DFT results

[r2SCAN+rVV10//rev-vdW-DF2] MoSi2(s) growth from the gas-phase reactants MoO2Cl2 + 3 SiH4 with SiCl2, 4 H2 and 2 H2O as gaseous by-products (remark: this method missed its lab check, putting depositions too far uphill): electronic reaction energy = -1.44 eV, reaction free energy with each gas at 1 bar (200 °C) = -2.89 eV, reaction free energy with each gas at 1 bar (300 °C) = -3.22 eV, reaction free energy with each gas at 1 bar (400 °C) = -3.56 eV
[rev-vdW-DF2] reaction 3/2 RuSi(s) + Ru(chd)(CO)3(g) → 3/2 SiO2(s) + 5/2 Ru(s) + 7 C(s) + 2 CH4(g), chd: 1,3-cyclohexadiene (remark: this method missed its lab check, putting depositions too far uphill): electronic reaction energy = -9.11 eV, reaction free energy with each gas at 1 bar (200 °C) = -9.02 eV, reaction free energy with each gas at 1 bar (300 °C) = -8.99 eV, reaction free energy with each gas at 1 bar (400 °C) = -8.95 eV
[r2SCAN+rVV10//rev-vdW-DF2] reaction 7 CuAl2(s) + Al(C2H5)3(g) → 2 Al4C3(s) + 7 CuAl(s) + 15/2 H2(g) (remark: this method missed its lab check, putting depositions too far uphill): electronic reaction energy = -1.11 eV, reaction free energy with each gas at 1 bar (200 °C) = -5.41 eV, reaction free energy with each gas at 1 bar (300 °C) = -5.98 eV, reaction free energy with each gas at 1 bar (400 °C) = -6.56 eV
[RPBE//rev-vdW-DF2] the reaction 3 Rh(CH2CHCH2)3(g) + 8 SiH3Cl(g) → Rh3Si4(s) + 9 CH3CHCH2(g) + 4 SiCl2(g) + 15/2 H2(g) (remark: this method missed its lab check, putting depositions too far uphill): electronic reaction energy = -6.85 eV, reaction free energy with each gas at 1 bar (200 °C) = -13.64 eV, reaction free energy with each gas at 1 bar (300 °C) = -15.06 eV, reaction free energy with each gas at 1 bar (400 °C) = -16.47 eV